| Formula | Symmetry | Theory | Computed Eg^dir [eV] |
|---|---|---|---|
| AsORh | Pca21 | DFT-HSE06 | 2.51 |